Relaxed structures from a DFT study of Zn on Hf's site near the interface of amorphous HfO2 on amorphous InGa3Zn2O8

They can include metastable forms and reference structures, such as a clean host or a free molecule. Learned potentials proposed many of the starting structures, and made any amorphous part.

A periodic cell (Ga30Hf39In10O160Zn21, net moment 2 μB), relaxed in r2SCAN:
260
Lattice="11 0 0 0 11 0 0 0 25.96" pbc="T T T"
O 8.171 1.17 0.031
Ga 0.86 4.887 0.138
O 6.315 8.416 0.062
O 0.643 1.329 0.395
Ga 1.824 9.316 0.565
O 4.502 5.739 0.733
O 0.591 7.964 0.681
O 4.202 10.994 0.72
Zn 4.704 1.917 0.92
O 10.215 5.878 0.946
O 3.476 8.433 0.926
In 9.739 2.401 1.086
O 7.505 10.029 1.405
O 7.174 5.805 1.636
Zn 7.146 0.91 1.718
O 1.803 5.475 1.668
Zn 7.04 7.867 1.781
In 9.727 9.822 1.837
O 1.018 10.324 1.928
Ga 1.4 1.272 2.131
Zn 5.669 4.561 2.056
Ga 4.486 9.761 2.106
O 3.14 2.034 2.191
O 6.176 2.606 2.162
Ga 0.482 6.755 2.209
O 8.926 7.831 2.346
O 0.553 2.996 2.42
In 3.444 6.756 2.447
O 9.292 0.829 2.489
O 8.866 3.687 2.53
Ga 8.884 5.571 2.483
Zn 2.591 3.838 2.695
O 5.234 8.059 2.868
O 5.741 0.084 3.027
O 1.67 7.842 3.111
O 4.219 4.895 3.37
O 10.558 5.8 3.538
O 3.335 10.139 3.505
Zn 7.542 2.862 3.639
Zn 4.032 1.013 3.701
Ga 1.481 9.639 3.727
Ga 0.144 4.074 3.893
O 10.287 9.618 3.984
O 1.161 0.724 4.062
O 8.125 6.03 4.237
In 10.073 0.786 4.505
In 9.031 7.923 4.489
Ga 6.737 10.641 4.492
O 1.876 4.287 4.568
Ga 5.429 7.867 4.722
O 7.081 8.877 4.727
O 3.456 6.902 4.865
O 8.011 0.967 4.95
O 10.215 2.967 5.036
O 6.58 3.544 5.103
Ga 3.456 5.048 5.161
O 3.661 1.965 5.274
Ga 7.201 5.178 5.537
O 1.601 9.296 5.59
O 5.879 6.42 5.727
O 5.858 0.239 5.995
In 1.893 1.208 6.019
Ga 2.752 8.018 6.133
Zn 5.043 2.885 6.181
O 9.728 7.876 6.446
O 4.567 8.676 6.356
O 10.804 0.309 6.548
Zn 10.997 9.301 6.678
Ga 7.449 1.103 6.779
Ga 10.44 3.387 6.806
O 4.061 4.523 6.842
Ga 4.74 10.363 7.128
O 1.045 2.624 7.314
O 10.538 5.131 7.309
O 7.942 5.178 7.253
Zn 5.664 7.222 7.423
O 3.026 10.992 7.396
O 6.306 2.322 7.579
O 9.084 2.302 7.571
Ga 9.12 6.6 7.624
O 2.039 7.421 7.718
O 8.311 10.744 7.787
Ga 9.928 0.619 8.207
O 7.412 7.633 8.238
Zn 0.934 5.871 8.286
O 5.78 10.389 8.628
In 7.694 3.603 8.67
O 0.391 9.814 8.655
Ga 4.208 4.661 8.779
O 4.554 6.649 8.894
Ga 7.451 9.408 8.862
Ga 2.197 10.322 8.905
Zn 1.777 2.652 9.013
O 3.774 2.862 9.146
Zn 5.467 1.532 9.184
O 10.21 6.9 9.207
Ga 2.859 7.383 9.454
O 6.018 4.618 9.586
O 2.379 5.457 9.602
O 3.468 9.17 9.584
O 1.956 0.77 9.967
O 9.917 1.003 10.036
Ga 10.727 8.687 10.016
O 7.185 2.043 10.082
O 8.956 9.328 10.134
In 6.334 6.635 10.2
O 8.878 4.16 10.434
O 6.437 8.824 10.492
O 1.346 7.836 10.6
Ga 9.571 5.871 10.678
Ga 4.878 9.887 10.679
O 4.845 0.71 10.788
O 1.151 3.138 10.759
Ga 8.315 0.926 11.011
Zn 0.496 0.45 11.137
In 3.314 1.997 11.21
O 8.163 6.854 11.19
Ga 1.863 4.801 11.42
Zn 7.226 3.468 11.538
O 3.566 4.027 11.688
O 10.995 5.328 11.684
Ga 7.968 8.801 11.694
O 5.089 6.692 11.88
O 0.106 9.611 11.858
In 10.276 3.153 12.012
O 7.696 10.678 12.209
O 4.538 9.381 12.4
O 8.357 2.104 12.495
Ga 4.748 5.068 12.537
Ga 1.161 8.05 12.494
O 10.982 1.298 12.809
O 2.135 6.333 12.82
O 2.816 0.936 12.932
O 6.269 4.146 12.972
Zn 5.714 8.069 13.2
O 1.308 3.734 13.318
O 10.612 7.417 13.403
O 7.618 8.242 13.388
Zn 10.406 10.412 13.473
Zn 3.473 10.227 13.648
O 9.728 4.21 13.804
Hf 0.274 5.532 13.871
Hf 7.426 0.805 14.08
Hf 1.554 1.945 14.089
O 2.127 8.633 14.062
O 4.334 5.249 14.39
Zn 8.946 7.446 14.538
O 5.737 2.036 14.691
Hf 3.208 6.937 14.708
O 8.951 10.686 14.719
Hf 5.797 4.032 15.04
O 4.947 7.958 14.979
O 0.585 10.842 15.054
O 8.461 2.142 15.326
O 6.149 10.622 15.279
O 1.691 5.681 15.365
O 3.014 2.424 15.493
O 7.38 5.071 15.598
O 10.104 5.957 15.616
O 3.346 10.565 15.556
O 0.352 2.267 15.713
Hf 9.192 4.074 15.813
Hf 9.954 0.869 16.091
Hf 4.619 1.008 16.101
O 7.986 7.921 16.154
Hf 1.589 9.479 16.169
Hf 6.194 8.869 16.438
O 2.736 7.688 16.596
O 0.027 8.122 16.701
O 5.446 3.931 17.029
Hf 1.836 3.004 17.133
O 10.995 4.144 17.074
Hf 0.727 6.224 17.089
O 5.517 7.154 17.535
O 10.157 10.394 17.472
O 5.94 1.177 17.617
O 8.48 4.278 17.713
Hf 9.165 8.514 17.737
Hf 6.892 5.603 17.815
O 9.531 1.849 17.86
O 3.506 1.895 17.888
O 7.53 9.726 17.913
O 2.155 10.102 17.921
O 2.225 4.824 18.007
O 4.99 9.662 17.987
Hf 3.737 8.034 18.431
O 1.054 1.762 18.515
O 8.265 6.868 18.678
Hf 5.282 2.83 18.8
Hf 10.092 3.663 18.914
O 10.786 5.78 18.913
O 1.702 7.48 18.951
Hf 10.091 0.426 19.229
Hf 6.433 10.939 19.241
Hf 2.672 0.533 19.315
O 6.154 4.715 19.446
O 10.191 8.477 19.537
O 3.885 6.423 19.671
O 6.931 2.061 19.772
Hf 1.801 5.59 19.925
O 4.621 0.929 19.988
O 3.258 9.366 20.108
O 8.876 4.56 20.244
O 0.767 10.785 20.201
O 8.416 10.794 20.154
O 0.753 3.891 20.327
O 9.881 2.09 20.416
O 4.193 3.468 20.427
Hf 9.484 6.557 20.442
Hf 1.051 8.758 20.464
O 6.177 9.806 21.021
O 2.344 1.638 21.109
Hf 7.593 3.317 21.21
Hf 4.751 5.341 21.215
O 0.461 6.823 21.233
O 8.092 7.765 21.335
Hf 0.517 2.262 21.582
O 2.677 5.653 21.758
Hf 4.384 9.072 21.881
O 10.348 9.51 21.948
Hf 8.104 9.747 21.914
Hf 4.172 2.039 22.006
O 6.651 4.937 21.994
O 5.332 7.221 22.018
O 2.248 8.541 22.239
O 9.184 5.754 22.413
O 6.196 2.191 22.456
O 4.2 10.989 22.521
O 8.74 2.867 22.804
O 4.223 3.996 22.893
Hf 7.308 6.684 22.924
O 0.462 3.503 23.135
Hf 1.611 6.785 23.085
O 0.493 0.944 23.222
O 8.131 0.133 23.448
Zn 0.594 10.055 23.511
O 7.425 8.668 23.607
O 0.147 8.194 23.805
Hf 9.637 4.408 23.867
O 3.165 1.732 24.041
O 4.41 8.95 24.017
Hf 7.234 1.979 24.214
O 3.105 6.43 24.409
O 0.32 5.826 24.5
O 5.819 5.97 24.474
Hf 3.968 10.894 24.574
Hf 1.238 2.18 24.66
O 8.523 6.317 24.7
O 5.972 0.358 24.821
Hf 4.153 4.455 24.8
O 8.057 3.713 25.023
O 2.036 10.2 24.952
Hf 7.506 10.001 25.174
Hf 4.652 7.442 25.344
Hf 10.1 7.441 25.335
O 5.411 3.027 25.417
O 2.321 3.847 25.45
O 10.662 3.514 25.535
O 9.402 9.317 25.718
Zn 7.186 5.252 25.758

A periodic cell (Ga30Hf39In10O160Zn21), relaxed in r2SCAN:
260
Lattice="11 0 0 0 11 0 0 0 25.96" pbc="T T T"
O 6.288 8.408 0.038
Ga 0.886 4.953 0.114
O 0.697 1.366 0.36
O 0.661 7.913 0.53
Ga 1.822 9.315 0.579
O 4.164 0.002 0.732
O 4.484 5.731 0.722
O 10.199 5.902 0.902
O 3.476 8.441 0.939
Zn 4.739 1.911 0.959
In 9.742 2.45 1.059
O 7.572 10.01 1.458
Zn 7.224 0.92 1.728
O 1.784 5.505 1.671
O 7.157 5.85 1.656
Zn 7.057 7.963 1.803
In 9.69 9.88 1.846
O 0.965 10.333 1.896
Ga 1.394 1.291 2.116
Zn 5.667 4.587 2.083
Ga 4.472 9.776 2.129
O 3.137 2.05 2.193
O 6.186 2.631 2.157
Ga 0.426 6.793 2.17
O 9.035 7.808 2.341
O 0.554 3.015 2.397
O 9.337 0.912 2.486
O 8.874 3.731 2.523
Ga 8.862 5.614 2.497
In 3.408 6.779 2.465
Zn 2.579 3.853 2.686
O 5.207 8.069 2.882
O 5.688 0.08 3.035
O 1.605 7.888 3.058
O 4.196 4.917 3.371
O 10.554 5.808 3.518
O 3.277 10.148 3.492
Zn 7.542 2.891 3.618
Zn 4.002 1.014 3.707
Ga 1.431 9.67 3.722
Ga 0.128 4.087 3.867
O 10.272 9.673 4
O 1.153 0.749 4.051
O 8.123 6.068 4.26
In 10.066 0.835 4.501
In 9.054 7.952 4.482
Ga 6.727 10.658 4.463
O 1.858 4.27 4.571
Ga 5.446 7.891 4.717
O 7.092 8.895 4.71
O 8.001 0.983 4.941
O 3.393 6.906 4.854
O 10.204 2.996 5.035
O 6.585 3.566 5.098
Ga 3.424 5.058 5.16
O 3.661 1.965 5.289
Ga 7.187 5.204 5.539
O 1.575 9.314 5.586
O 5.845 6.431 5.72
O 5.863 0.239 5.99
In 1.881 1.236 6.016
Ga 2.729 8.039 6.119
Zn 5.045 2.908 6.167
O 4.55 8.69 6.337
O 9.718 7.907 6.453
O 10.8 0.348 6.556
Zn 10.978 9.341 6.678
Ga 7.438 1.112 6.764
Ga 10.438 3.416 6.802
O 4.049 4.536 6.839
Ga 4.726 10.379 7.111
O 1.042 2.656 7.32
O 7.921 5.206 7.261
O 10.523 5.16 7.306
O 3.014 0.005 7.396
Zn 5.643 7.244 7.415
O 6.303 2.335 7.573
O 9.085 2.334 7.579
Ga 9.108 6.623 7.617
O 2.031 7.448 7.717
O 8.307 10.777 7.801
Ga 9.924 0.657 8.214
O 7.391 7.658 8.238
Zn 0.924 5.901 8.272
O 5.764 10.401 8.616
In 7.684 3.619 8.669
O 0.382 9.844 8.662
Ga 4.202 4.674 8.771
O 4.544 6.666 8.894
Ga 7.436 9.434 8.857
Ga 2.191 10.343 8.909
Zn 1.77 2.669 9.02
O 3.769 2.874 9.146
Zn 5.471 1.529 9.171
O 10.194 6.922 9.207
Ga 2.849 7.402 9.448
O 6.009 4.635 9.587
O 2.366 5.476 9.594
O 3.456 9.188 9.599
O 1.956 0.787 9.984
Ga 10.714 8.708 10.009
O 9.92 1.034 10.053
O 7.179 2.058 10.088
O 8.943 9.355 10.134
In 6.331 6.657 10.186
O 8.868 4.174 10.441
O 6.426 8.847 10.496
O 1.331 7.855 10.593
Ga 9.562 5.885 10.674
Ga 4.864 9.898 10.693
O 4.851 0.72 10.784
O 1.151 3.157 10.772
Ga 8.307 0.934 11.009
Zn 0.495 0.466 11.156
In 3.33 2.017 11.199
O 8.156 6.873 11.189
Ga 1.864 4.833 11.408
Zn 7.231 3.477 11.55
O 3.566 4.05 11.677
O 10.986 5.342 11.682
Ga 7.961 8.818 11.69
O 5.106 6.707 11.885
O 0.098 9.632 11.857
In 10.283 3.149 11.999
O 7.685 10.695 12.216
O 4.529 9.4 12.419
O 8.375 2.108 12.499
Ga 4.76 5.079 12.524
Ga 1.162 8.076 12.487
O 2.128 6.36 12.798
O 0.03 1.315 12.854
O 2.87 0.981 12.956
O 6.251 4.125 12.988
Zn 5.717 8.088 13.203
O 1.337 3.782 13.33
O 10.612 7.447 13.406
O 7.62 8.266 13.389
Zn 10.412 10.408 13.489
Zn 3.463 10.244 13.674
O 9.746 4.199 13.797
Hf 0.265 5.557 13.855
Hf 7.442 0.813 14.082
Hf 1.615 2.013 14.083
O 2.137 8.649 14.057
O 4.311 5.26 14.371
Zn 8.962 7.51 14.54
O 5.765 2.031 14.71
Hf 3.212 6.959 14.69
O 8.934 10.677 14.734
O 4.962 7.965 14.987
Hf 5.731 4.023 15.053
O 0.516 10.708 15.097
O 8.515 2.139 15.329
O 1.68 5.725 15.337
O 6.145 10.62 15.297
O 3.088 2.49 15.509
O 7.325 5.067 15.598
O 10.084 5.962 15.604
O 3.311 10.599 15.591
O 0.482 2.121 15.763
Hf 9.139 4.1 15.777
Hf 9.97 0.83 16.114
Hf 4.638 1 16.116
O 8.01 7.942 16.167
Hf 1.594 9.447 16.211
Hf 6.206 8.867 16.447
O 2.774 7.694 16.587
O 0.025 8.092 16.748
O 10.975 4.083 17.018
O 5.438 3.904 17.052
Hf 0.697 6.175 17.067
Hf 1.853 2.942 17.156
O 5.534 7.136 17.532
O 10.141 10.368 17.522
O 5.957 1.15 17.638
O 8.464 4.257 17.697
Hf 6.883 5.578 17.831
Hf 9.169 8.495 17.776
O 3.508 1.841 17.907
O 9.546 1.812 17.885
O 2.21 4.79 17.96
O 4.992 9.638 18.005
O 7.529 9.703 17.957
O 2.126 10.042 18
Hf 3.764 7.994 18.427
O 1.065 1.69 18.566
O 8.262 6.848 18.698
Hf 5.293 2.8 18.819
Hf 10.072 3.638 18.887
O 10.768 5.752 18.881
O 1.722 7.43 18.916
Hf 10.117 0.402 19.274
Hf 6.453 10.93 19.266
Hf 2.672 0.503 19.358
O 6.152 4.688 19.457
O 3.897 6.357 19.637
O 10.197 8.476 19.607
O 6.949 2.029 19.783
Hf 1.828 5.552 19.882
O 4.632 0.888 19.999
O 8.87 4.531 20.228
O 3.27 9.265 20.156
O 8.454 10.754 20.219
O 0.767 3.873 20.266
O 0.748 10.718 20.324
O 9.878 2.087 20.434
O 4.19 3.437 20.424
Hf 1.087 8.689 20.419
Hf 9.486 6.52 20.451
O 2.355 1.632 21.117
O 6.178 9.803 21.081
Hf 7.621 3.269 21.242
Hf 4.778 5.304 21.207
O 0.505 6.771 21.171
O 8.117 7.75 21.356
Hf 0.532 2.304 21.575
O 2.695 5.636 21.73
Hf 4.4 9.053 21.923
Hf 4.191 2.028 22.032
O 6.668 4.905 21.993
O 5.335 7.197 21.998
Hf 8.039 9.726 21.979
O 2.168 8.579 22.326
O 9.177 5.713 22.394
O 6.209 2.165 22.455
O 10.501 9.142 22.508
O 4.17 10.977 22.531
O 8.759 2.848 22.842
O 4.237 3.989 22.884
Hf 7.307 6.663 22.932
Hf 1.635 6.722 23.04
O 0.477 3.569 23.106
O 0.539 1.004 23.194
Zn 0.996 10.162 23.329
O 8.104 0.109 23.448
O 10.785 8.008 23.427
O 7.41 8.637 23.639
Hf 9.628 4.415 23.879
O 4.413 8.949 24.018
O 3.188 1.731 24.057
Hf 7.256 1.978 24.269
O 3.121 6.434 24.357
O 0.326 5.913 24.473
O 5.821 5.957 24.471
Hf 4.004 10.896 24.608
Hf 1.267 2.24 24.651
O 8.516 6.29 24.69
Hf 4.196 4.46 24.802
O 5.986 0.349 24.861
O 2.07 10.149 24.937
O 8.062 3.735 25.044
Hf 7.506 9.986 25.248
Hf 10.044 7.446 25.337
O 5.43 3.008 25.407
O 2.336 3.902 25.419
Hf 4.658 7.442 25.374
O 10.698 3.567 25.52
O 9.433 9.311 25.689
Zn 7.179 5.261 25.794
O 8.241 1.189 25.939

A periodic cell (Ga30Hf39In10O160Zn21, charge -2), relaxed in r2SCAN:
260
Lattice="11 0 0 0 11 0 0 0 25.96" pbc="T T T"
O 5.157 3.436 0.03
O 6.29 8.449 0.006
Ga 0.768 4.875 0.156
O 0.663 1.356 0.406
Ga 1.768 9.357 0.53
O 4.291 0.012 0.714
O 4.401 5.94 0.729
O 0.56 7.981 0.747
O 10.204 5.863 0.936
O 3.426 8.517 0.936
Zn 4.707 1.88 1.064
In 9.733 2.379 1.079
O 7.555 10.004 1.458
O 7.119 5.764 1.586
Zn 7.214 0.881 1.723
O 1.752 5.462 1.682
Zn 7.001 7.895 1.759
Zn 5.578 4.465 1.85
In 9.673 9.806 1.852
O 0.967 10.325 1.938
Ga 4.447 9.762 2.129
Ga 1.363 1.25 2.16
Ga 0.447 6.751 2.235
O 3.097 1.983 2.272
O 6.23 2.486 2.262
O 8.922 7.75 2.348
O 0.546 2.995 2.422
Ga 8.82 5.593 2.449
In 3.404 6.765 2.437
O 9.358 0.846 2.505
O 8.898 3.708 2.533
Zn 2.545 3.82 2.681
O 5.199 8.039 2.876
O 5.656 10.988 3.094
O 1.639 7.805 3.169
O 4.192 4.851 3.323
O 3.258 10.113 3.511
Zn 7.543 2.905 3.623
O 10.511 5.806 3.557
Ga 1.431 9.609 3.728
Zn 4.014 0.96 3.755
Ga 0.086 4.071 3.872
O 10.266 9.582 4.005
O 1.125 0.708 4.098
O 8.075 5.996 4.237
In 10.05 0.768 4.512
In 9.023 7.87 4.478
Ga 6.718 10.578 4.491
O 1.826 4.264 4.584
Ga 5.424 7.81 4.709
O 7.07 8.818 4.768
O 3.453 6.859 4.868
O 8.007 0.874 4.982
O 10.179 2.956 5.038
Ga 3.433 4.998 5.12
O 6.635 3.477 5.175
O 3.65 1.941 5.314
Ga 7.185 5.147 5.55
O 1.577 9.269 5.609
O 5.854 6.375 5.746
O 5.846 0.191 6.014
In 1.873 1.19 6.024
Ga 2.73 7.981 6.114
Zn 5.044 2.867 6.182
O 4.543 8.641 6.362
O 9.704 7.849 6.452
O 10.782 0.287 6.576
Zn 10.964 9.282 6.67
Ga 7.418 1.065 6.771
Ga 10.423 3.37 6.798
O 4.038 4.496 6.83
Ga 4.716 10.327 7.13
O 1.025 2.609 7.316
O 10.52 5.109 7.319
O 7.928 5.162 7.273
Zn 5.643 7.215 7.419
O 3.009 10.969 7.402
O 6.287 2.282 7.598
O 9.071 2.288 7.58
Ga 9.107 6.577 7.63
O 2.033 7.384 7.716
O 8.28 10.732 7.825
Ga 9.9 0.611 8.212
Zn 0.93 5.842 8.273
O 7.389 7.611 8.253
O 5.742 10.344 8.649
In 7.679 3.573 8.667
O 0.38 9.77 8.662
Ga 4.197 4.638 8.758
O 4.542 6.625 8.896
Ga 7.435 9.383 8.877
Ga 2.175 10.291 8.899
Zn 1.765 2.631 9.007
Zn 5.451 1.507 9.191
O 3.759 2.844 9.15
O 10.197 6.876 9.212
Ga 2.845 7.354 9.451
O 6.004 4.591 9.578
O 2.367 5.43 9.601
O 3.443 9.142 9.59
O 1.942 0.746 9.954
O 9.904 0.977 10.042
Ga 10.719 8.655 10.021
O 7.174 2.016 10.09
O 8.95 9.293 10.146
In 6.324 6.608 10.194
O 8.87 4.133 10.434
O 6.432 8.801 10.505
O 1.334 7.804 10.607
Ga 9.561 5.844 10.678
Ga 4.868 9.867 10.659
O 4.827 0.692 10.794
O 1.144 3.113 10.754
Ga 8.308 0.906 11.023
Zn 0.491 0.428 11.133
In 3.291 1.981 11.205
O 8.149 6.82 11.192
Ga 1.851 4.775 11.42
Zn 7.214 3.448 11.533
O 3.554 4.008 11.697
O 10.992 5.308 11.677
Ga 7.964 8.772 11.703
O 5.076 6.676 11.871
O 0.105 9.594 11.865
In 10.264 3.14 12.02
O 7.698 10.652 12.218
O 4.53 9.364 12.384
O 8.338 2.089 12.5
Ga 4.729 5.059 12.544
Ga 1.153 8.03 12.499
O 10.955 1.28 12.791
O 2.133 6.313 12.826
O 2.773 0.909 12.906
O 6.256 4.139 12.954
Zn 5.701 8.054 13.195
O 1.287 3.707 13.307
O 10.599 7.391 13.387
O 7.61 8.206 13.39
Zn 10.398 10.405 13.473
Zn 3.472 10.218 13.63
O 9.709 4.216 13.791
Hf 0.274 5.515 13.873
Hf 7.415 0.789 14.091
Hf 1.527 1.911 14.097
O 2.116 8.621 14.059
O 4.343 5.246 14.397
Zn 8.924 7.382 14.546
O 5.722 2.03 14.689
Hf 3.2 6.931 14.723
O 8.956 10.677 14.723
Hf 5.822 4.029 15.034
O 4.935 7.952 14.971
O 0.61 10.899 15.04
O 8.433 2.13 15.326
O 6.146 10.612 15.264
O 1.693 5.66 15.371
O 2.981 2.395 15.477
O 3.352 10.556 15.524
O 7.411 5.056 15.57
O 10.111 5.945 15.609
O 0.269 2.342 15.663
Hf 9.234 4.04 15.825
Hf 9.95 0.88 16.09
Hf 4.617 1.001 16.11
O 7.965 7.893 16.148
Hf 1.587 9.5 16.167
Hf 6.181 8.862 16.449
O 2.715 7.694 16.602
O 0.023 8.132 16.661
O 5.446 3.955 17.009
Hf 1.849 3.057 17.118
O 0.019 4.171 17.085
Hf 0.74 6.253 17.102
O 10.192 10.399 17.45
O 5.505 7.168 17.54
O 5.95 1.196 17.599
O 8.498 4.285 17.696
Hf 9.161 8.523 17.714
O 9.533 1.853 17.845
Hf 6.904 5.619 17.79
O 3.526 1.944 17.871
O 4.979 9.69 17.948
O 7.531 9.733 17.885
O 2.2 10.147 17.875
O 2.24 4.87 18.016
O 1.077 1.811 18.454
Hf 3.706 8.085 18.46
O 8.265 6.873 18.651
Hf 5.298 2.847 18.794
Hf 10.12 3.67 18.916
O 10.787 5.809 18.9
O 1.683 7.542 18.976
Hf 10.093 0.422 19.227
Hf 2.696 0.564 19.309
Hf 6.439 10.947 19.262
O 6.204 4.721 19.42
O 10.161 8.481 19.493
O 3.877 6.466 19.688
O 6.949 2.092 19.753
Hf 1.792 5.653 19.944
O 4.642 0.973 19.967
O 3.271 9.443 20.092
O 0.824 10.842 20.125
O 8.399 10.822 20.114
O 8.9 4.571 20.229
O 0.766 3.927 20.311
O 9.95 2.088 20.366
Hf 9.465 6.57 20.433
O 4.265 3.506 20.458
Hf 0.958 8.833 20.535
O 6.153 9.812 20.966
O 2.378 1.699 21.098
Hf 7.544 3.392 21.176
O 0.428 6.832 21.248
Hf 4.72 5.398 21.265
O 8.057 7.761 21.294
Hf 0.54 2.294 21.582
O 2.668 5.659 21.771
Hf 4.406 9.144 21.864
O 10.332 9.536 21.865
Hf 8.325 9.72 21.888
Hf 4.203 2.094 22.039
O 6.63 4.994 21.986
O 5.308 7.268 22.038
O 2.234 8.553 22.197
O 6.244 2.214 22.448
O 9.161 5.79 22.396
O 4.206 0.06 22.522
O 8.832 2.877 22.664
Hf 7.292 6.743 22.947
O 4.253 4.019 22.952
O 0.489 3.526 23.128
Hf 1.574 6.827 23.108
O 0.511 0.966 23.199
O 8.315 0.106 23.418
Zn 0.5 10.07 23.468
O 7.5 8.708 23.592
Hf 9.63 4.433 23.824
O 0.31 8.225 23.982
O 4.382 9.024 23.992
O 3.21 1.804 24.081
Hf 7.489 1.85 24.059
O 3.065 6.477 24.408
O 0.269 5.805 24.478
O 5.78 6.032 24.472
Hf 3.997 10.948 24.59
O 6.043 0.44 24.749
Hf 1.246 2.177 24.664
O 8.515 6.326 24.697
O 7.981 3.712 24.847
Hf 4.03 4.582 24.84
O 2.046 10.314 24.971
Hf 7.518 9.999 25.239
Hf 4.641 7.526 25.35
O 2.227 3.891 25.439
Hf 10.114 7.441 25.35
O 10.595 3.492 25.503
Zn 7.15 5.22 25.701
O 9.41 9.313 25.71
O 8.261 1.181 25.915
